First-principles data

Q: What does r2SCAN meta-GGA give for Hg_Ga (site 2 of 3) in Ca2 Ga4 Si1 Zn3 (C222) (1 of 12 replaced)?
A: The a is 5.861 Å, the cell length b is 5.853 Å, the length of lattice vector c is 11.00 Å, the mean distance between the dopant and its 4 nearest neighbours is 2.663 Å and the per-atom volume change ΔV/V0 is 1.373 %.

Q: What does N12 give for a scheelite gadolinium niobate(001) slab (slab thickness = 11.0 Å) (remark: doubtful: it includes the strain energy of another functional's geometry)?
A: The E_surf is 0.74 J/m2.

Task: estimate the DFT (PBEsol) result for As1 Co2 P1 S2 (Pm).
Answer: calculated bandgap energy 0.00 eV

Task: estimate the rev-vdW-DF2 result for Co4 Ti1 Zr7 (C2/m) (near configuration) (remark: doubtful: it includes the strain energy of another functional's geometry).
Answer: pair interaction energy E_int (negative values indicate attraction) -0.055 eV